Computed values

Crystal & Space group & Method & Volumetric specific heat at 298 K from r2SCAN+U harmonic phonons [MJ/(m³·K)] \\
\hline
lanthanum chromium fluoride (LaCrF$_6$) & R$\bar{3}$ & derived from harmonic phonons (r2SCAN+U, with PBE+U's Born charges) & 2.91 \\
PbFeGe3O7(OH)2·H2O & P21/m & derived from harmonic phonons (r2SCAN+U, with PBEsol+U's Born charges) & 2.52 \\